Calculated properties

Compound & Case & Method & Remark & Result \\
\hline
Co at the Σ9 (111)/(-1-15)[1-10] asymmetric tilt grain boundary in fcc Cu & substituting for Cu, 1.0 solute atoms per nm² & LDA + Landauer transport & the same calculation in r2SCAN missed its lab check on pure metals' clean boundaries; a lower structure may exist; the solute hardly binds there; the solute's site lies off the boundary plane; what a magnetic solute adds depends strongly on the functional; may not be converged & solute-induced increase in specific grain boundary resistance 0.091 fΩ m²; area-normalized resistance 0.231 fΩ m²; average reflection probability R for electrons incident from the (111) grain 20.1 %; average reflection probability R for electrons incident from the ($\bar{1}$$\bar{1}$5) grain 21.2 %; Landauer G/A 0.8926 ×10¹⁵ S/m² \\
Ta at the Σ5 (310)[001] symmetric tilt grain boundary in bcc W & substituting for W, 3.15 solute atoms per nm² & LAK + Landauer transport & the same calculation in r2SCAN missed its lab check on pure metals' clean boundaries; may not be converged & solute-induced increase in specific grain boundary resistance 0.17 fΩ m²; area-normalized resistance 1.46 fΩ m²; electron reflection coefficient R (mean) 52.8 %; Landauer G/A 0.3618 ×10¹⁵ S/m² \\
Mg at the (221)[1$\bar{1}$0] Σ9 STGB of fcc Ir & substitutional solute on the Ir site, 4.51 atoms nm⁻² & LAK + Landauer transport & the same calculation in r2SCAN missed its lab check on pure metals' clean boundaries; may not be converged & solute-induced increase in specific grain boundary resistance 0.346 fΩ m²; area-normalized resistance 1.02 fΩ m²; electron reflection coefficient R (mean) 66.3 %; Landauer G/A 0.6493 ×10¹⁵ S/m² \\